DFT results

r2SCAN+rVV10 predicts that CsRuNb<sub>2</sub>Te<sub>6</sub> (space group P2<sub>1</sub>/m) has a volumetric mass density of 5.80 g/cc, a cohesive energy of the solid of 4.21 eV per atom and a total density of states (TDOS) at E<sub>F</sub> of 0.38 per eV per atom.
r2SCAN+rVV10 predicts that AuSbF<sub>8</sub> (space group P-1) has a volumetric mass density of 5.52 g/cc, an E<sub>compound</sub> − E<sub>competing</sub> phases of 29 meV per atom and a cohesive energy of the solid of 3.27 eV per atom.
r²SCAN gives Li3SbS4 (space group Pmn21) a volumetric mass density of 2.56 g/cc, an E<sub>compound</sub> − E<sub>competing</sub> phases of -30 meV per atom and a cohesive energy of the solid of 3.38 eV per atom.
r²SCAN predicts that MgAg<sub>2</sub>Sn<sub>2</sub> (space group P-3m1) has a volumetric mass density of 6.96 g/cc, an E<sub>compound</sub> − E<sub>competing</sub> phases of 127 meV per atom, a cohesive energy of the solid of 2.76 eV per atom and a total density of states (TDOS) at E<sub>F</sub> of 0.34 per eV per atom.